fluorinated (001) surface of monoclinic HfO2 with a bridging F coverage of 7.6 nm⁻², C atom (bonded to 3 H and Si, and to Hf of the surface) of intact adsorbed SiMe3(NHSiMe3), coverage 0.95 per nm²
functional: r2SCAN on r2SCAN+rVV10 geometries
remark: one of several forms of this termination; the surface is metastable, as it has a lower form
ground-state Bader charge of C: -0.75 e
Bader charge of C with the core hole (hole charge included): -1.45 e
adsorbate Bader electron gain in the core-hole state (overstates charge transfer): 0.11

(2×2)-O_hcp/Ru(0001) at θ_O = 0.25, C atom (bonded to H and C, and to 2 Ru of the surface; one of 2 alike) of intact adsorbed C2H2, coverage 0.99 per nm²
functional: r2SCAN on r2SCAN+rVV10 geometries
ground-state Bader charge of C: -0.27 e
Bader charge of C with the core hole (hole charge included): -1.16 e
adsorbate Bader electron gain in the core-hole state (overstates charge transfer): 1.00

AlN(0001) slab with a mixed top termination of 75% Al–NH2 and 25% Al–NH3, C atom (bonded to 2 H, C and Al; one of 3 alike) of intact adsorbed AlEt3, coverage 1.00 per nm²
functional: r2SCAN on r2SCAN+rVV10 geometries
remark: the slab has an unscreened polarization field
ground-state Bader charge of C: -0.62 e
Bader charge of C with the core hole (hole charge included): -1.29 e
adsorbate Bader electron gain in the core-hole state (overstates charge transfer): 0.10
range of initial-state C 1s core-level shifts among like atoms (max − min): 0.19 eV

amorphous Al2O3 surface at a coverage of 7.2 OH per nm², C atom (in a molecule with no bond to the surface; bonded to 3 H and C; one of 3 alike) of intact adsorbed (2,4-dimethylpentadienyl)(ethylcyclopentadienyl)ruthenium, coverage 0.90 per nm²
functional: r2SCAN on r2SCAN+rVV10 geometries
remark: one small patch, and a learned potential made the glass; the surface is metastable, as it has a lower form
ground-state Bader charge of C: -0.01 e
Bader charge of C with the core hole (hole charge included): -1.10 e
adsorbate Bader electron gain in the core-hole state (overstates charge transfer): 0.06
range of initial-state C 1s core-level shifts among like atoms (max − min): 0.37 eV

SiO2(101) (α-cristobalite, single SiOH: 4.9 nm⁻²), C atom (in CHCoO2; bonded to H, 2 O and Co) of the adsorbed product of the step O-Co(C5H5)* + HCOOH → O-Co(O2CH)* + CpH (earlier: CoCp2 binds at O-H and loses Cp as CpH), coverage 0.61 per nm²
functional: r2SCAN on r2SCAN+rVV10 geometries
remark: the product may have lower forms
ground-state Bader charge of C: 1.65 e
local spin magnetic moment on C in the ground state: 0.01 μB

β-Si3N4 (0001) facet functionalized with NH2 at 6.0/nm² and NH at 6.0/nm², C atom (bonded to 3 H and O; one of 4 alike) of intact adsorbed Ti(OMe)4, coverage 0.67 per nm²
functional: r2SCAN on r2SCAN+rVV10 geometries
ground-state Bader charge of C: 0.56 e
Bader charge of C with the core hole (hole charge included): -0.54 e
adsorbate Bader electron gain in the core-hole state (overstates charge transfer): 0.07
range of initial-state C 1s core-level shifts among like atoms (max − min): 0.16 eV

clean W(110), C atom (bonded to H, O and 2 C) of intact adsorbed AlMe2(OiPr), coverage 0.88 per nm²
functional: r2SCAN on r2SCAN+rVV10 geometries
remark: at best metastable, as a reacted form is lower
ground-state Bader charge of C: 0.50 e
Bader charge of C with the core hole (hole charge included): -0.60 e
adsorbate Bader electron gain in the core-hole state (overstates charge transfer): 0.54

clean Mo(110), C atom (bonded to H and 2 C, and to 3 Mo of the surface; one of 2 alike) of intact adsorbed NiCp2, coverage 0.89 per nm²
functional: r2SCAN on r2SCAN+rVV10 geometries
remark: partly dissociated, with a bond stretched by over 18%; at best metastable, as a reacted form is lower
ground-state Bader charge of C: -0.35 e
Bader charge of C with the core hole (hole charge included): -1.19 e
adsorbate Bader electron gain in the core-hole state (overstates charge transfer): 0.83